Calculated properties

| Formula | System | Functional | Remark | E_B(Zr 3d) − E_B(Zr 3d, perfect crystal) [eV] |
|---|---|---|---|---|
| monoclinic ZrO2 | N-on-O substitution neighboring a H interstitial (N_O–H_i), charge 0, on the O site with 3 Zr at 2.05 to 2.16 Å, atom: Zr with 6 O at 2.09 to 2.23 Å, 1 N at 2.13 Å and 1 H at 2.39 Å, 2.1 Å from the defect | PBEsol ΔSCF on r²SCAN geometries | such values missed their lab check, which had only other elements | -0.23 |